First-principles data

HSE06 ΔSCF on r²SCAN+rVV10 geometries run on HfO2(-111) (monoclinic, hydroxylated, 2.3 terminal OH + 2.3 bridging OH + 2.3 H2O per nm²), C atom (in C5HF6O2; bonded to O and 2 C; one of 2 alike) of reacted hexafluoroacetylacetone (enol) (split into C5HF6O2 (on Hf) and H (on O)), surface coverage 0.76 nm⁻² (remark: its lab check passed, but had no case like this; other products may be lower; less sure, as electrons probably drifted into a level that the hole pulls down) finished: EB(C 1s) (adsorbate-free surface E_vac = 0, calibrated to one experimental line) = 292.76 eV
HSE06 ΔSCF on r²SCAN+rVV10 geometries run on SiO2(101) (α-cristobalite, single SiOH: 4.9 nm⁻²), C atom (in C4H10InO3; bonded to 2 H, O and C) of the adsorbed product of the step O-InEt2* + O3 → O-InEt(OOOEt)* (earlier: InEt3 binds at O-H and loses Et as C2H6), surface coverage 0.61 nm⁻² (remark: its lab check passed, but had no case like this; the product may have lower forms) finished: EB(C 1s) (adsorbate-free surface E_vac = 0, calibrated to one experimental line) = 291.98 eV